P-1 Te3SeO8(001) on I-42d CuInSe2(110) by r2SCAN+rVV10 → work of separation 0.266 J/m2, minimum distance across the interface d_min 2.20 angstrom, interface dipole (ID) -1.18 eV